Formula	Symmetry	Case	Method	Remark	Atomic p spin population ρp (PAW sphere) [electrons]
monoclinic hafnia	P21/c	(Cu_i + Zr_Hf) complex, charge +2, spin 1/2, about C1 symmetry, nucleus: O with 1 Cu at 1.90 Å and 3 Hf at 2.14 to 2.20 Å, 1.9 Å from the atom with the most spin, the higher in isotropic coupling's size of 2 such	HSE06	-	0.077
α-aluminum oxide	R-3c	(Zn_Al + Mg_Al) complex, charge -1, spin 1/2, about C1 symmetry, nucleus: O with 2 Al at 1.86 to 1.97 Å, 1 Mg at 1.98 Å and 1 Zn at 2.08 Å, with the most spin	HSE06	HSE06, which gave the structure, may spread the hole too far	0.459
β-gallium(III) oxide	-	(Mg_Ga + F_O) complex, charge +1, spin 1/2, on the O site with 3 Ga at a mean 1.91 Å and the Ga site with 6 O at a mean 2.00 Å, about C1 symmetry, nucleus: O with 2 Ga at 1.82 Å and 1 Mg at 1.96 Å, 2.84 Å from the atom with the most spin	HSE06	-	0.028